1. CoMgSiO4 olivine: r²SCAN+U m_e* along b 3.2 m_e